[PBEsol] a 4-atom Ag cluster on bare wurtzite ZnO(10-10), lowest form found, unreacted with the surface (remark: the same calculation in r2SCAN+rVV10 missed its lab check): island binding energy per atom with respect to well-separated adatoms (> 0 if bound) = 0.92 eV, reaction energy for cluster(N) → cluster(N−1) + isolated adatom, all adsorbed = 1.25 eV, excess energy per atom relative to the bulk metal = 0.98 eV, E_b/n relative to isolated gas-phase atoms (positive = bound) = 2.11 eV, energy to split into supported clusters of 2 and 2 atoms = 0.40 eV
[r²SCAN] CoSi2 (Fm-3m), interstitial Ta (remark: not checked against measurements): dissolution energy of Ta, referenced to bulk Ta = 0.23 eV
[HSE06] MgO, point defect V_Mg, most stable configuration of each charge state (remark: not checked against measurements): defect relaxation volume for q = 0 = 2.4 Å³
[ωB97M-V//ωB97X-D3(BJ)] the gas-phase dissociation AlH2(OtBu)⁻ → AlH2⁻ + OtBu (remark: not checked against measurements; the ion is at best metastable): D(0 K) = 3.94 eV
[r²SCAN] Bi in place of Cu at a Σ5 symmetric tilt grain boundary in FCC Cu (boundary plane (210), tilt axis [001]), bismuth at an areal density of one atom per 0.14 nm² of interface, tensile loading normal to the interface at 0 K, no transverse strain allowed, 30-site bicrystal with a minimum width of 3.6 Å and interfaces 12 Å apart (remark: not checked against measurements; usually a few % past an instability): σ_ideal (peak normal tensile stress) = 10.6 GPa
[r2SCAN ΔSCF on HSE06 geometries] Al2O3 on Al0.25Ga0.75N(0001), O atom (bonded to 4 Al at 1.85 to 1.97 Å; 2.2 Å from the defect's centre; 2.6 Å into the amorphous Al2O3 from the interface at the Ga face (0001) of Al0.25Ga0.75N) at an O vacancy (charge 0; 0.8 Å into the amorphous Al2O3 from the interface at the Ga face (0001) of Al0.25Ga0.75N) in a stack (remark: atoms' shifts narrowly missed their lab check; one small model of the interface; the glass has partly ordered): O 1s BE shift vs. the same atom without the defect = 0.32 eV
[HISS] GaInO₄Zn (P2/m, no. 10), point defect V_In, ordered-cation cell, In site, coordination number 6 (O), d_avg = 2.19 Å, M = 1 μB (q = 0), M = 2 μB (q = -1), metastable at q = 0 (remark: may be a broken-symmetry spin state; one charge is never the lowest (negative U); other motions may carry the capture; such barriers missed their lab check, and real ones can be far lower): Marcus activation energy for electron capture by the defect in charge state 0 = 0.32 eV
[RPBE//rev-vdW-DF2] SiH₂(a) → SiH(a) + H(a) on the Si-terminated (110) face of Mo₃Si (remark: the top lies below the separated reactants or products): E_TS − E_IS, with the adsorbed reactant as initial state = 0.18 eV